First-principles data

Formula, Symmetry, Case, Functional, Remark, Result
"hydroxylated monoclinic ZrO2(001), with 7.5 bridging OH per nm²", -, "band of the O-H stretch of hydrogen-bonded OH bonded to two Zr (the higher in wavenumber of 2 such; one mode per cell) at the reacting site after the step O-H* + MoO2Cl2 → O-MoO2Cl* + HCl, 1.1 nm² cell", r2SCAN+rVV10, not checked against measurements; the product may have lower forms, infrared intensity per cell for polarization perpendicular to the surface 2.2 km/mol
Al-site S at the [1-10] symmetric tilt Σ3 (111) grain boundary in CsCl-type IrAl, -, "substituting on the most open Al site, one solute atom per 0.62 nm²", r²SCAN, not checked against measurements, energy change on moving the solute from a substitutional site in bulk IrAl to the segregation site -1.96 eV
amorphous-phase Ga₂O₃, -, "Ga atom (neighbours O at 1.77, 1.81, 1.86 and 1.90 Å; nearest metal Ga at 2.82 Å; 5.41 Å from the defect) at an O vacancy holding one H (charge 0; as H on metal; the missing O was bonded to 3 Ga; nearest metals Ga at 1.5 Å, Ga at 2.0 Å, Ga at 3.0 Å, Ga at 3.2 Å and Ga at 3.3 Å)", r²SCAN, a learned potential made the glass; this form is never the stable one in HSE06, spin-up minus spin-down s-electron count in the atomic PAW sphere 0.003 electrons; p-projected spin density integrated over the atomic PAW sphere 0.002 electrons; l = 2 spin population in the atom's PAW augmentation sphere 0.000 electrons
Pt₂W, "Immm, no. 71", -, PBEsol + Boltzmann transport, the same calculation in r2SCAN missed its lab check, "λ_a at 295 K, electron mean free path from (ρλ)_a/ρ_ph,a 6.50 nm; phonon-limited electron mean free path at 295 K along the b axis, calculated as ρλ divided by the phonon-limited resistivity 6.58 nm; electron mean free path λ along c at 295 K, from the ρλ product and the phonon-limited resistivity 5.96 nm; a-axis electron mean free path at 295 K (current-weighted average) 8.35 nm; current-weighted electron MFP along b at 295 K 6.91 nm; current-weighted electron MFP along c at 295 K 6.65 nm"